| Crystal | Symmetry | Functional | Remark | Bulk/shear modulus ratio | Longitudinal wave velocity [km s⁻¹] | Transverse sound velocity [km s⁻¹] | Average sound velocity [km s⁻¹] | Debye temperature T_D [K] | κ_L,min [W/mK] |
|---|---|---|---|---|---|---|---|---|---|
| LaFeZr₂N₄ | Cmcm, No. 63 | r2SCAN | metallic, and in good metals electrons carry most of the heat | 1.84 | 6.99 | 3.92 | 4.37 | 554 | 1.5 |
| Fe₆OF₁₁ | Amm2, No. 38 | r²SCAN+U | - | 3.33 | 6.11 | 2.83 | 3.19 | 415 | 1.3 |
| Sc₆N₂S | C2/m, No. 12 | r2SCAN | metallic, and in good metals electrons carry most of the heat | 2.17 | 6.38 | 3.41 | 3.81 | 435 | 1.1 |
| La₄Ti₃O₁₂ | R-3, No. 148 | r2SCAN | - | 2.11 | 6.52 | 3.51 | 3.92 | 505 | 1.4 |
| NiGaTe | R-3m, No. 166 | r²SCAN+rVV10 | metallic, and in good metals electrons carry most of the heat | 2.32 | 3.39 | 1.77 | 1.98 | 220 | 0.54 |
| CaBi₂O₄ | Fdd2, No. 43 | r2SCAN | - | 2.97 | 4.03 | 1.94 | 2.18 | 255 | 0.68 |
| Cd2SiO4 | Fddd | r2SCAN | - | 2.86 | 5.63 | 2.75 | 3.09 | 396 | 1.1 |
| BaSr₃Ga | C2/m, No. 12 | r2SCAN | metallic, and in good metals electrons carry most of the heat | 2.19 | 2.73 | 1.45 | 1.62 | 135 | 0.24 |
| Sc₃ZrO₆ | P2₁/m, No. 11 | r2SCAN | metallic, and in good metals electrons carry most of the heat | 2.11 | 8.22 | 4.43 | 4.95 | 661 | 1.9 |
| La₃Ag₂Ga₇ | R-3m, No. 166 | r2SCAN | metallic, and in good metals electrons carry most of the heat | 1.83 | 4.25 | 2.39 | 2.66 | 288 | 0.67 |
| TiTa₂Mn | P4/mmm, No. 123 | r2SCAN | metallic, and in good metals electrons carry most of the heat | 2.24 | 4.99 | 2.64 | 2.95 | 350 | 0.91 |
| MoRu5Ga4 | P4/mmm | r2SCAN | metallic, and in good metals electrons carry most of the heat | 2.49 | 5.85 | 2.99 | 3.35 | 417 | 1.1 |
| Hf₃Al₃C | Fd-3m, No. 227 | r2SCAN | metallic, and in good metals electrons carry most of the heat | 1.59 | 5.39 | 3.15 | 3.49 | 409 | 1.0 |
| Ba2HfO4 | I4/mmm | r2SCAN | - | 1.92 | 5.26 | 2.91 | 3.24 | 378 | 0.94 |
| HfNiGe | F-43m | r2SCAN | - | 1.69 | 5.19 | 2.98 | 3.31 | 388 | 0.96 |
| Mg₃FeRh₄ | Pmmm, No. 47 | r2SCAN | metallic, and in good metals electrons carry most of the heat | 1.88 | 5.59 | 3.12 | 3.47 | 425 | 1.1 |
| Ba2Ca2P2O | I4/mmm | r²SCAN+rVV10 | - | 1.53 | 5.03 | 2.97 | 3.29 | 334 | 0.71 |
| LaIrAs₂ | Cmcm, No. 63 | r2SCAN | metallic, and in good metals electrons carry most of the heat | 2.44 | 4.36 | 2.24 | 2.51 | 271 | 0.65 |
| MgNi₆As₄ | P-6m2, No. 187 | r2SCAN | metallic, and in good metals electrons carry most of the heat | 4.04 | 5.14 | 2.22 | 2.51 | 315 | 0.95 |
| SrLaRh₄ | F-43m, No. 216 | r2SCAN | metallic, and in good metals electrons carry most of the heat | 2.99 | 4.52 | 2.17 | 2.44 | 273 | 0.70 |
| V2Pd3Pt | Pmm2 | r2SCAN | metallic, and in good metals electrons carry most of the heat | 2.23 | 5.09 | 2.70 | 3.01 | 368 | 0.98 |
| Ba5Sn4 | C2/m | r2SCAN | metallic, and in good metals electrons carry most of the heat | 1.57 | 3.08 | 1.81 | 2.00 | 173 | 0.31 |
| La₂CoSn₂ | C2/m, No. 12 | r2SCAN | metallic, and in good metals electrons carry most of the heat | 1.57 | 3.62 | 2.13 | 2.36 | 233 | 0.48 |
| Fe₂IrGe | F-43m, No. 216 | r2SCAN | metallic, and in good metals electrons carry most of the heat | 3.86 | 4.77 | 2.09 | 2.36 | 300 | 0.91 |
| ordered NiGa₀.₅Al₁.₅ | P-4m2, No. 115 | r2SCAN | metallic, and in good metals electrons carry most of the heat | 2.26 | 6.26 | 3.30 | 3.69 | 447 | 1.2 |
| Y3Au2Ge4 | C2/m | r2SCAN | metallic, and in good metals electrons carry most of the heat | 2.00 | 4.35 | 2.38 | 2.66 | 285 | 0.66 |
| C₈H₂₀BNaO₄ | P2₁2₁2, No. 18 | r²SCAN+rVV10 | - | 2.78 | 3.64 | 1.79 | 2.01 | 286 | 0.92 |
| CdSnF₆ | R-3, No. 148 | r2SCAN | - | 1.08 | 2.86 | 1.84 | 2.02 | 244 | 0.60 |
| MnSb₄Se₇ | C2/m, No. 12 | r²SCAN+rVV10 | - | 1.69 | 3.21 | 1.85 | 2.05 | 205 | 0.43 |
| TlCu(SO₄)(OH) | P2₁/m, No. 11 | r²SCAN+rVV10 | - | 2.99 | 3.40 | 1.64 | 1.84 | 236 | 0.69 |
| BaAu₄Zn₆ | P-6m2, No. 187 | r2SCAN | metallic, and in good metals electrons carry most of the heat | 4.73 | 3.28 | 1.33 | 1.51 | 169 | 0.47 |
| Zr4ZnAl | I422 | r2SCAN | metallic, and in good metals electrons carry most of the heat | 1.97 | 5.31 | 2.92 | 3.25 | 354 | 0.83 |